Relaxed structures from a DFT study of the reaction Bi (adatom) + As (top layer) → Bi (top layer) + As (adatom) (incorporation of an adatom) on clean GaAs(110)

They can include metastable forms and reference structures, such as a clean host or a free molecule. Learned potentials proposed many of the starting structures, and made any amorphous part.

A slab (As30BiGa30H12, net moment 1 μB), relaxed in r2SCAN+rVV10 with the first 24 atoms held:
73
Lattice="11.9806 0 0 0 11.2954 0 0 0 25" pbc="T T F"
H 0 0.529 6.033
H 3.994 0.529 6.033
H 7.987 0.529 6.033
H 1.997 3.73 6
H 5.99 3.73 6
H 9.984 3.73 6
H 0 6.176 6.033
H 3.994 6.176 6.033
H 7.987 6.176 6.033
H 1.997 9.378 6
H 5.99 9.378 6
H 9.984 9.378 6
As 0 1.412 7.282
As 3.994 1.412 7.282
As 7.987 1.412 7.282
Ga 1.997 2.824 7.282
Ga 5.99 2.824 7.282
Ga 9.984 2.824 7.282
As 0 7.06 7.282
As 3.994 7.06 7.282
As 7.987 7.06 7.282
Ga 1.997 8.472 7.282
Ga 5.99 8.472 7.282
Ga 9.984 8.472 7.282
Ga 3.994 5.567 9.237
Ga 7.996 5.576 9.249
Ga 11.972 5.576 9.249
Ga 3.994 11.212 9.221
Ga 7.993 11.221 9.244
Ga 11.974 11.221 9.244
As 1.989 4.168 9.29
As 5.998 4.168 9.29
As 9.984 4.157 9.298
As 1.992 9.806 9.288
As 5.995 9.806 9.288
As 9.984 9.796 9.305
As 3.994 1.365 11.205
Ga 1.979 8.359 11.239
Ga 6.008 8.359 11.239
As 8 1.326 11.273
As 11.968 1.326 11.273
Ga 1.974 2.754 11.261
Ga 6.013 2.754 11.261
Ga 9.984 2.776 11.299
As 7.991 6.936 11.295
As 11.977 6.936 11.295
As 3.993 6.957 11.254
Ga 9.984 8.367 11.279
Ga 3.993 11.176 13.135
As 1.998 9.775 13.201
As 5.989 9.775 13.201
As 1.998 4.165 13.289
As 5.989 4.165 13.289
As 9.984 4.217 13.318
Ga 3.993 5.618 13.325
As 9.984 9.803 13.268
Ga 0.014 11.203 13.299
Ga 7.973 11.203 13.299
Ga 0.021 5.653 13.438
Ga 7.966 5.653 13.437
Ga 1.885 2.307 14.826
Ga 6.102 2.308 14.826
Ga 9.984 2.333 14.82
Ga 9.984 8.014 14.908
Ga 2.082 8.233 15.096
Ga 5.906 8.231 15.094
As 3.993 1.128 15.304
As 8.026 1.073 15.503
As 11.941 1.073 15.503
As 3.994 6.734 15.488
As 0.051 6.909 15.567
As 7.937 6.908 15.567
Bi 3.994 9.895 16.612

A slab (As30BiGa30H12, net moment 1 μB), relaxed in r2SCAN+rVV10 with the first 24 atoms held:
73
Lattice="11.9806 0 0 0 11.2954 0 0 0 25" pbc="T T F"
H 0 0.529 6.033
H 3.994 0.529 6.033
H 7.987 0.529 6.033
H 1.997 3.73 6
H 5.99 3.73 6
H 9.984 3.73 6
H 0 6.176 6.033
H 3.994 6.176 6.033
H 7.987 6.176 6.033
H 1.997 9.378 6
H 5.99 9.378 6
H 9.984 9.378 6
As 0 1.412 7.282
As 3.994 1.412 7.282
As 7.987 1.412 7.282
Ga 1.997 2.824 7.282
Ga 5.99 2.824 7.282
Ga 9.984 2.824 7.282
As 0 7.06 7.282
As 3.994 7.06 7.282
As 7.987 7.06 7.282
Ga 1.997 8.472 7.282
Ga 5.99 8.472 7.282
Ga 9.984 8.472 7.282
Ga 0.009 5.577 9.25
Ga 7.987 5.568 9.238
Ga 0.006 11.22 9.244
Ga 3.987 11.22 9.244
Ga 7.987 11.211 9.221
As 1.997 4.158 9.298
As 5.983 4.169 9.29
As 9.992 4.169 9.29
Ga 3.985 5.577 9.25
As 1.997 9.795 9.305
As 5.986 9.806 9.288
As 9.989 9.806 9.288
As 7.987 1.364 11.204
Ga 5.974 8.36 11.241
Ga 10 8.36 11.24
As 0.014 1.326 11.272
As 3.98 1.325 11.272
Ga 1.997 2.776 11.3
Ga 5.968 2.753 11.26
Ga 10.007 2.753 11.26
As 0.003 6.937 11.296
As 3.991 6.937 11.296
As 7.987 6.957 11.256
Ga 1.997 8.367 11.28
Ga 7.988 11.179 13.138
As 5.993 9.776 13.204
As 9.982 9.776 13.203
As 1.997 4.218 13.318
As 5.992 4.165 13.286
As 9.982 4.165 13.286
Ga 7.987 5.618 13.328
As 1.997 9.804 13.269
Ga 4.009 11.202 13.299
Ga 11.966 11.202 13.299
Ga 4.016 5.654 13.439
Ga 11.959 5.654 13.439
Ga 1.997 2.334 14.82
Ga 5.88 2.309 14.826
Ga 10.095 2.309 14.825
Ga 1.997 8.017 14.911
Ga 6.08 8.235 15.099
Ga 9.895 8.239 15.102
As 7.988 1.132 15.306
As 0.04 1.075 15.502
As 3.955 1.074 15.502
As 7.988 6.732 15.489
As 4.046 6.913 15.566
As 11.929 6.913 15.566
Bi 7.99 9.9 16.62

A slab (As30BiGa30H12, net moment 1 μB), relaxed in r2SCAN+rVV10 with the first 24 atoms held:
73
Lattice="11.9806 0 0 0 11.2954 0 0 0 25" pbc="T T F"
H 0 0.529 6.033
H 3.994 0.529 6.033
H 7.987 0.529 6.033
H 1.997 3.73 6
H 5.99 3.73 6
H 9.984 3.73 6
H 0 6.176 6.033
H 3.994 6.176 6.033
H 7.987 6.176 6.033
H 1.997 9.378 6
H 5.99 9.378 6
H 9.984 9.378 6
As 0 1.412 7.282
As 3.994 1.412 7.282
As 7.987 1.412 7.282
Ga 1.997 2.824 7.282
Ga 5.99 2.824 7.282
Ga 9.984 2.824 7.282
As 0 7.06 7.282
As 3.994 7.06 7.282
As 7.987 7.06 7.282
Ga 1.997 8.472 7.282
Ga 5.99 8.472 7.282
Ga 9.984 8.472 7.282
Ga 3.993 5.564 9.221
Ga 7.993 5.573 9.244
Ga 11.974 5.574 9.245
Ga 3.993 11.216 9.238
Ga 7.995 11.224 9.25
Ga 11.972 11.223 9.249
As 9.984 4.148 9.306
As 1.992 4.159 9.288
As 5.995 4.159 9.288
As 1.989 9.816 9.29
As 5.997 9.816 9.29
As 9.983 9.805 9.299
Ga 1.979 2.712 11.239
Ga 6.005 2.713 11.24
As 3.993 7.012 11.205
As 3.993 1.309 11.256
As 7.989 1.29 11.295
As 11.977 1.289 11.293
Ga 9.983 2.718 11.28
As 7.999 6.973 11.273
As 11.964 6.973 11.276
Ga 1.973 8.4 11.261
Ga 6.012 8.401 11.261
Ga 9.981 8.426 11.302
Ga 3.991 5.531 13.138
As 1.996 4.128 13.203
As 5.987 4.129 13.203
As 9.979 4.15 13.273
Ga 0.011 5.552 13.302
Ga 7.971 5.554 13.299
As 1.996 9.813 13.287
As 5.987 9.814 13.287
As 9.98 9.869 13.321
Ga 3.992 11.266 13.328
Ga 0.02 0.007 13.436
Ga 7.961 0.013 13.44
Ga 1.883 7.959 14.826
Ga 6.099 7.957 14.825
Ga 9.981 7.983 14.821
Ga 9.975 2.366 14.919
Ga 2.079 2.586 15.098
Ga 5.895 2.59 15.1
As 3.99 6.781 15.305
As 3.989 1.085 15.489
As 8.024 6.723 15.502
As 11.939 6.723 15.502
As 0.046 1.26 15.566
As 7.926 1.262 15.575
Bi 3.985 4.249 16.615

A slab (As30BiGa30H12, net moment 1 μB), relaxed in r2SCAN+rVV10 with the first 24 atoms held:
73
Lattice="11.9806 0 0 0 11.2954 0 0 0 25" pbc="T T F"
H 0 0.529 6.033
H 3.994 0.529 6.033
H 7.987 0.529 6.033
H 1.997 3.73 6
H 5.99 3.73 6
H 9.984 3.73 6
H 0 6.176 6.033
H 3.994 6.176 6.033
H 7.987 6.176 6.033
H 1.997 9.378 6
H 5.99 9.378 6
H 9.984 9.378 6
As 0 1.412 7.282
As 3.994 1.412 7.282
As 7.987 1.412 7.282
Ga 1.997 2.824 7.282
Ga 5.99 2.824 7.282
Ga 9.984 2.824 7.282
As 0 7.06 7.282
As 3.994 7.06 7.282
As 7.987 7.06 7.282
Ga 1.997 8.472 7.282
Ga 5.99 8.472 7.282
Ga 9.984 8.472 7.282
Ga 3.994 5.571 9.237
Ga 7.996 5.569 9.239
Ga 11.971 5.57 9.239
Ga 3.993 11.216 9.247
Ga 7.992 11.225 9.247
Ga 11.976 11.225 9.247
As 1.995 4.163 9.29
As 5.992 4.163 9.29
As 9.984 4.151 9.295
As 1.99 9.812 9.286
As 5.997 9.812 9.286
As 9.984 9.807 9.301
As 3.994 6.98 11.243
Ga 1.973 8.364 11.23
Ga 6.014 8.364 11.231
As 3.993 1.336 11.267
As 7.991 1.319 11.277
As 11.977 1.319 11.277
Ga 1.984 2.737 11.255
Ga 6.003 2.737 11.255
Ga 9.984 2.743 11.276
As 8.008 6.952 11.268
As 11.96 6.952 11.268
Ga 9.984 8.415 11.297
As 2.02 4.17 13.226
As 5.967 4.171 13.225
As 1.98 9.803 13.206
As 6.007 9.803 13.206
As 9.984 4.153 13.287
Ga 0.006 5.578 13.334
Ga 3.993 5.62 13.298
Ga 7.981 5.578 13.334
As 9.984 9.876 13.303
Ga 3.993 11.21 13.272
Ga 0.03 11.291 13.372
Ga 7.957 11.291 13.371
Ga 1.996 7.994 14.8
Ga 5.991 7.994 14.8
Ga 9.984 7.995 14.819
Ga 9.984 2.33 14.895
Ga 2.049 2.693 15.15
Ga 5.938 2.693 15.149
As 0.101 1.209 15.538
As 7.885 1.209 15.538
As 0.004 6.802 15.48
As 3.994 6.806 15.471
As 7.983 6.802 15.48
Bi 3.994 0.14 15.992
As 3.994 2.775 16.67

A slab (As30BiGa30H12, net moment 1 μB), relaxed in r2SCAN+rVV10 with the first 24 atoms held:
73
Lattice="11.9806 0 0 0 11.2954 0 0 0 25" pbc="T T F"
H 0 0.529 6.033
H 3.994 0.529 6.033
H 7.987 0.529 6.033
H 1.997 3.73 6
H 5.99 3.73 6
H 9.984 3.73 6
H 0 6.176 6.033
H 3.994 6.176 6.033
H 7.987 6.176 6.033
H 1.997 9.378 6
H 5.99 9.378 6
H 9.984 9.378 6
As 0 1.412 7.282
As 3.994 1.412 7.282
As 7.987 1.412 7.282
Ga 1.997 2.824 7.282
Ga 5.99 2.824 7.282
Ga 9.984 2.824 7.282
As 0 7.06 7.282
As 3.994 7.06 7.282
As 7.987 7.06 7.282
Ga 1.997 8.472 7.282
Ga 5.99 8.472 7.282
Ga 9.984 8.472 7.282
Ga 0.003 5.571 9.237
Ga 3.989 5.569 9.241
Ga 7.985 5.567 9.235
Ga 0.008 11.221 9.242
Ga 7.986 11.218 9.248
As 1.996 4.155 9.295
As 5.988 4.155 9.301
As 9.984 4.163 9.282
As 2.002 9.806 9.298
As 5.985 9.811 9.288
As 9.989 9.817 9.286
Ga 3.993 11.226 9.251
Ga 10 2.738 11.24
As 7.992 6.978 11.238
Ga 5.976 8.36 11.232
Ga 9.989 8.394 11.248
As 0.006 1.319 11.265
As 3.991 1.316 11.291
As 7.997 1.332 11.273
Ga 1.998 2.741 11.272
Ga 5.987 2.728 11.275
As 3.982 6.942 11.277
As 0.002 6.97 11.254
Ga 1.997 8.394 11.278
As 6.032 4.172 13.246
As 9.975 4.185 13.196
As 5.988 9.799 13.201
As 9.984 9.821 13.244
As 1.988 4.161 13.272
Ga -0.001 5.6 13.31
Ga 7.997 5.63 13.299
As 1.977 9.84 13.276
Ga 7.98 11.245 13.314
Ga 11.954 11.279 13.344
Ga 4.006 5.573 13.355
Ga 4.001 11.236 13.351
Ga 1.992 7.981 14.816
Ga 5.998 8 14.801
Ga 9.982 7.991 14.813
Ga 1.886 2.385 14.92
Ga 9.997 2.685 15.081
Ga 6.151 2.769 15.219
As 11.847 1.171 15.51
As 4.002 6.812 15.491
As 7.988 6.799 15.476
As 11.974 6.788 15.476
As 7.562 0.455 15.691
Bi 4.101 1.104 15.863
As 8.153 2.63 16.643

A slab (As30BiGa30H12, net moment 1 μB), relaxed in r2SCAN+rVV10 with the first 24 atoms held:
73
Lattice="11.9806 0 0 0 11.2954 0 0 0 25" pbc="T T F"
H 0 0.529 6.033
H 3.994 0.529 6.033
H 7.987 0.529 6.033
H 1.997 3.73 6
H 5.99 3.73 6
H 9.984 3.73 6
H 0 6.176 6.033
H 3.994 6.176 6.033
H 7.987 6.176 6.033
H 1.997 9.378 6
H 5.99 9.378 6
H 9.984 9.378 6
As 0 1.412 7.282
As 3.994 1.412 7.282
As 7.987 1.412 7.282
Ga 1.997 2.824 7.282
Ga 5.99 2.824 7.282
Ga 9.984 2.824 7.282
As 0 7.06 7.282
As 3.994 7.06 7.282
As 7.987 7.06 7.282
Ga 1.997 8.472 7.282
Ga 5.99 8.472 7.282
Ga 9.984 8.472 7.282
Ga 0.009 5.571 9.243
Ga 3.987 5.572 9.247
Ga 7.985 5.556 9.211
Ga 0.01 11.225 9.246
Ga 7.985 11.217 9.24
As 1.998 4.14 9.31
As 5.983 4.149 9.297
As 9.989 4.155 9.288
As 1.998 9.809 9.296
As 5.979 9.821 9.288
As 9.993 9.826 9.284
Ga 3.984 11.228 9.255
Ga 5.973 2.69 11.247
Ga 10.001 2.693 11.229
As 7.994 7.042 11.161
As 0.001 1.272 11.301
As 3.991 1.271 11.32
As 7.987 1.291 11.271
Ga 1.995 2.702 11.283
As 0.013 6.993 11.258
As 3.978 6.984 11.27
Ga 1.997 8.439 11.304
Ga 5.968 8.41 11.261
Ga 10.01 8.423 11.26
Ga 7.978 5.535 13.047
As 5.992 4.149 13.171
As 1.986 4.158 13.249
As 9.984 4.155 13.158
Ga 3.998 5.554 13.285
Ga 11.973 5.568 13.268
As 6.006 9.786 13.312
As 9.966 9.793 13.316
As 1.994 9.871 13.335
Ga 7.983 11.279 13.378
Ga 4.028 0 13.484
Ga 11.943 0.005 13.46
Ga 5.865 7.903 14.829
Ga 10.102 7.907 14.83
Ga 1.992 7.974 14.819
Ga 1.921 2.46 14.981
Ga 9.871 2.617 15.036
Ga 6.287 2.881 15.233
As 7.987 6.682 15.266
As 8.015 1.148 15.511
As 0.051 6.687 15.498
As 3.933 6.69 15.507
As 11.878 1.307 15.562
Bi 4.143 1.32 15.925
As 8.06 4.387 16.324

A slab (As30BiGa30H12, net moment 1 μB), relaxed in r2SCAN+rVV10 with the first 24 atoms held:
73
Lattice="11.9806 0 0 0 11.2954 0 0 0 25" pbc="T T F"
H 0 0.529 6.033
H 3.994 0.529 6.033
H 7.987 0.529 6.033
H 1.997 3.73 6
H 5.99 3.73 6
H 9.984 3.73 6
H 0 6.176 6.033
H 3.994 6.176 6.033
H 7.987 6.176 6.033
H 1.997 9.378 6
H 5.99 9.378 6
H 9.984 9.378 6
As 0 1.412 7.282
As 3.994 1.412 7.282
As 7.987 1.412 7.282
Ga 1.997 2.824 7.282
Ga 5.99 2.824 7.282
Ga 9.984 2.824 7.282
As 0 7.06 7.282
As 3.994 7.06 7.282
As 7.987 7.06 7.282
Ga 1.997 8.472 7.282
Ga 5.99 8.472 7.282
Ga 9.984 8.472 7.282
Ga 3.994 5.556 9.222
Ga 7.992 5.57 9.247
Ga 11.976 5.57 9.247
Ga 3.994 11.226 9.249
Ga 7.993 11.225 9.242
Ga 11.974 11.225 9.242
As 1.992 4.155 9.296
As 5.995 4.154 9.297
As 9.984 4.152 9.298
As 1.993 9.819 9.283
As 5.994 9.818 9.283
As 9.984 9.805 9.297
As 3.993 7.006 11.198
Ga 1.968 8.391 11.24
Ga 6.02 8.391 11.241
As 3.994 1.322 11.284
As 7.997 1.305 11.281
As 11.971 1.305 11.28
Ga 1.982 2.727 11.265
Ga 6.005 2.728 11.267
Ga 9.984 2.752 11.287
As 7.994 6.958 11.276
As 11.974 6.958 11.275
Ga 9.984 8.385 11.271
Ga 3.991 5.586 13.17
As 2.005 9.767 13.237
As 5.983 9.768 13.239
As 1.98 4.181 13.252
As 6.005 4.183 13.253
As 9.984 4.214 13.278
As 9.985 9.798 13.277
Ga 0.014 11.208 13.337
Ga 3.993 11.199 13.316
Ga 7.974 11.208 13.338
Ga 0.009 5.645 13.382
Ga 7.978 5.646 13.383
Ga 9.984 2.34 14.785
Ga 1.897 2.399 14.881
Ga 6.089 2.4 14.881
Ga 9.988 8.007 14.905
Ga 2.026 8.117 15.038
Ga 5.966 8.112 15.035
As 8.033 1.141 15.483
As 11.934 1.14 15.483
As 4.001 6.558 15.455
As 0.025 6.823 15.562
As 7.969 6.824 15.563
Bi 3.994 1.045 15.844
As 3.99 8.915 16.442

A slab (As30BiGa30H12, net moment 1 μB), relaxed in r2SCAN+rVV10 with the first 24 atoms held:
73
Lattice="11.9806 0 0 0 11.2954 0 0 0 25" pbc="T T F"
H 0 0.529 6.033
H 3.994 0.529 6.033
H 7.987 0.529 6.033
H 1.997 3.73 6
H 5.99 3.73 6
H 9.984 3.73 6
H 0 6.176 6.033
H 3.994 6.176 6.033
H 7.987 6.176 6.033
H 1.997 9.378 6
H 5.99 9.378 6
H 9.984 9.378 6
As 0 1.412 7.282
As 3.994 1.412 7.282
As 7.987 1.412 7.282
Ga 1.997 2.824 7.282
Ga 5.99 2.824 7.282
Ga 9.984 2.824 7.282
As 0 7.06 7.282
As 3.994 7.06 7.282
As 7.987 7.06 7.282
Ga 1.997 8.472 7.282
Ga 5.99 8.472 7.282
Ga 9.984 8.472 7.282
Ga 0.001 5.563 9.235
Ga 4.003 5.575 9.249
Ga 7.975 5.572 9.245
Ga 0.002 11.21 9.215
Ga 7.977 11.223 9.246
As 2.008 4.168 9.292
As 5.988 4.155 9.3
As 9.974 4.172 9.285
As 2.005 9.805 9.288
As 5.989 9.791 9.31
As 9.978 9.808 9.284
Ga 4.003 11.226 9.257
As 11.979 1.39 11.176
Ga 2.017 8.334 11.221
Ga 9.963 8.341 11.219
As 4.01 1.343 11.292
As 7.972 1.342 11.269
Ga 2.02 2.767 11.275
Ga 5.993 2.796 11.319
Ga 9.958 2.77 11.263
As 3.997 6.914 11.308
As 7.987 6.921 11.293
As 11.978 6.942 11.256
Ga 5.991 8.35 11.28
As 1.993 9.784 13.149
As 9.975 9.786 13.149
Ga 11.975 11.167 13.06
As 1.977 4.143 13.326
As 6.002 4.245 13.344
As 9.998 4.151 13.313
As 5.992 9.801 13.252
Ga 3.98 11.197 13.299
Ga 7.993 11.21 13.281
Ga 0.002 5.627 13.35
Ga 3.954 5.658 13.484
Ga 8.031 5.675 13.463
Ga 9.884 2.25 14.809
Ga 2.026 2.312 14.925
Ga 6.076 2.405 14.898
Ga 5.993 8.033 14.917
Ga 1.842 8.31 15.079
Ga 10.132 8.323 15.088
As 11.944 1.007 15.274
As 7.975 1.049 15.501
As 11.976 6.767 15.501
As 3.907 6.986 15.577
As 8.076 6.98 15.568
Bi 4.06 0.949 15.888
As 11.963 9.945 16.273

A slab (As30BiGa30H12, net moment 1 μB), relaxed in r2SCAN+rVV10 with the first 24 atoms held:
73
Lattice="11.9806 0 0 0 11.2954 0 0 0 25" pbc="T T F"
H 0 0.529 6.033
H 3.994 0.529 6.033
H 7.987 0.529 6.033
H 1.997 3.73 6
H 5.99 3.73 6
H 9.984 3.73 6
H 0 6.176 6.033
H 3.994 6.176 6.033
H 7.987 6.176 6.033
H 1.997 9.378 6
H 5.99 9.378 6
H 9.984 9.378 6
As 0 1.412 7.282
As 3.994 1.412 7.282
As 7.987 1.412 7.282
Ga 1.997 2.824 7.282
Ga 5.99 2.824 7.282
Ga 9.984 2.824 7.282
As 0 7.06 7.282
As 3.994 7.06 7.282
As 7.987 7.06 7.282
Ga 1.997 8.472 7.282
Ga 5.99 8.472 7.282
Ga 9.984 8.472 7.282
Ga 0.007 5.573 9.239
Ga 3.989 5.576 9.244
Ga 7.985 5.572 9.238
Ga 0.007 11.221 9.248
Ga 7.985 11.206 9.223
As 1.999 4.153 9.302
As 5.983 4.164 9.289
As 9.989 4.17 9.278
As 1.999 9.801 9.3
As 5.983 9.806 9.295
As 9.989 9.81 9.291
Ga 3.988 11.225 9.258
As 7.988 1.363 11.199
Ga 10.013 2.746 11.236
As 0.004 1.306 11.283
As 3.989 1.305 11.304
Ga 1.995 2.731 11.279
Ga 5.964 2.744 11.257
As 0.001 6.958 11.267
As 3.99 6.951 11.284
As 7.992 6.97 11.256
Ga 1.995 8.387 11.281
Ga 5.985 8.377 11.261
Ga 9.993 8.387 11.258
As 6.011 4.134 13.248
As 9.977 4.133 13.226
Ga 7.986 11.25 13.175
As 1.989 4.163 13.273
Ga 4.012 5.56 13.347
Ga 7.991 5.572 13.293
Ga 11.963 5.573 13.322
As 1.986 9.832 13.276
As 5.99 9.824 13.255
As 9.984 9.828 13.256
Ga 3.991 11.254 13.399
Ga 11.971 11.275 13.384
Ga 1.993 7.974 14.811
Ga 5.996 7.974 14.812
Ga 9.984 7.979 14.812
Ga 1.915 2.435 14.962
Ga 9.997 2.463 14.999
Ga 6.103 2.583 15.13
As 8.035 0.941 15.467
As 3.998 6.796 15.489
As 7.992 6.768 15.461
As 11.974 6.785 15.478
As 11.939 1.167 15.556
Bi 4.024 1.1 15.919
As 8.1 3.276 16.445

A slab (As30BiGa30H12, net moment 1 μB), relaxed in r2SCAN+rVV10 with the first 24 atoms held:
73
Lattice="11.9806 0 0 0 11.2954 0 0 0 25" pbc="T T F"
H 0 0.529 6.033
H 3.994 0.529 6.033
H 7.987 0.529 6.033
H 1.997 3.73 6
H 5.99 3.73 6
H 9.984 3.73 6
H 0 6.176 6.033
H 3.994 6.176 6.033
H 7.987 6.176 6.033
H 1.997 9.378 6
H 5.99 9.378 6
H 9.984 9.378 6
As 0 1.412 7.282
As 3.994 1.412 7.282
As 7.987 1.412 7.282
Ga 1.997 2.824 7.282
Ga 5.99 2.824 7.282
Ga 9.984 2.824 7.282
As 0 7.06 7.282
As 3.994 7.06 7.282
As 7.987 7.06 7.282
Ga 1.997 8.472 7.282
Ga 5.99 8.472 7.282
Ga 9.984 8.472 7.282
Ga 4.001 5.575 9.246
Ga 7.981 5.58 9.247
Ga 11.979 5.569 9.232
Ga 3.996 11.218 9.246
Ga 7.984 11.222 9.244
Ga 11.978 11.214 9.238
As 2 4.168 9.278
As 5.992 4.156 9.301
As 9.978 4.165 9.29
As 2.001 9.807 9.293
As 5.992 9.804 9.301
As 9.978 9.807 9.291
Ga 1.983 2.734 11.226
As 0 6.97 11.242
As 3.986 1.337 11.262
As 7.991 1.312 11.274
As 11.974 1.316 11.253
Ga 5.999 2.737 11.278
Ga 9.982 2.741 11.255
As 4.007 6.949 11.286
As 7.984 6.963 11.282
Ga 2.006 8.373 11.253
Ga 5.986 8.399 11.288
Ga 9.984 8.386 11.258
As 1.994 4.151 13.191
As 1.98 9.811 13.241
Ga 3.915 0.013 13.338
As 6 4.14 13.296
As 10.01 4.17 13.252
Ga 0.022 5.6 13.29
Ga 7.993 5.578 13.343
As 9.999 9.816 13.251
As 5.951 9.87 13.28
Ga 8.002 11.231 13.336
Ga 0.009 11.262 13.325
Ga 3.983 5.566 13.356
Ga 10.115 2.329 14.805
Ga 1.989 7.981 14.814
Ga 5.989 8 14.809
Ga 9.99 7.977 14.81
Ga 6.231 2.357 14.917
Ga 1.787 2.765 15.154
As 0.075 1.123 15.496
As 8.178 1.12 15.503
As 0.003 6.774 15.468
As 3.993 6.803 15.493
As 7.984 6.808 15.484
Bi 4.243 0.889 15.972
As 3.314 3.306 16.862

A slab (As30BiGa30H12, net moment 1 μB), relaxed in r2SCAN+rVV10 with the first 24 atoms held:
73
Lattice="11.9806 0 0 0 11.2954 0 0 0 25" pbc="T T F"
H 0 0.529 6.033
H 3.994 0.529 6.033
H 7.987 0.529 6.033
H 1.997 3.73 6
H 5.99 3.73 6
H 9.984 3.73 6
H 0 6.176 6.033
H 3.994 6.176 6.033
H 7.987 6.176 6.033
H 1.997 9.378 6
H 5.99 9.378 6
H 9.984 9.378 6
As 0 1.412 7.282
As 3.994 1.412 7.282
As 7.987 1.412 7.282
Ga 1.997 2.824 7.282
Ga 5.99 2.824 7.282
Ga 9.984 2.824 7.282
As 0 7.06 7.282
As 3.994 7.06 7.282
As 7.987 7.06 7.282
Ga 1.997 8.472 7.282
Ga 5.99 8.472 7.282
Ga 9.984 8.472 7.282
Ga 0.006 5.577 9.243
Ga 3.978 5.571 9.245
Ga 7.995 5.568 9.241
Ga 7.984 11.207 9.212
As 1.993 4.155 9.298
As 5.985 4.175 9.285
As 9.995 4.167 9.29
As 1.992 9.799 9.306
As 5.986 9.8 9.279
As 9.99 9.805 9.3
Ga 0.006 11.229 9.252
Ga 3.992 11.22 9.252
As 7.997 1.378 11.178
Ga 5.975 8.317 11.199
As 0.019 1.344 11.281
As 3.995 1.344 11.278
Ga 2.016 2.782 11.307
Ga 5.979 2.776 11.266
Ga 10.005 2.763 11.27
As 3.969 6.934 11.282
As 7.995 6.934 11.272
As 11.969 6.919 11.295
Ga 1.98 8.366 11.278
Ga 9.99 8.357 11.257
As 5.985 9.767 13.102
Ga 7.949 11.145 13.055
As 9.99 9.796 13.24
As 9.927 4.114 13.334
As 2.039 4.211 13.331
As 5.983 4.232 13.269
As 2.006 9.819 13.255
Ga 4.032 11.208 13.287
Ga 11.978 11.217 13.299
Ga 11.969 5.555 13.394
Ga 7.982 5.665 13.414
Ga 4.039 5.746 13.479
Ga 10.001 2.222 14.869
Ga 1.87 2.386 14.912
Ga 5.861 2.459 14.87
Ga 2.094 8.019 14.881
Ga 10.031 7.984 14.859
As 7.817 1.06 15.203
Ga 6.228 8.614 15.214
As 11.942 1.04 15.533
As 0.069 6.825 15.502
As 8.003 6.897 15.516
As 4.193 7.076 15.571
Bi 3.959 0.948 15.894
As 6.874 10.614 16.721
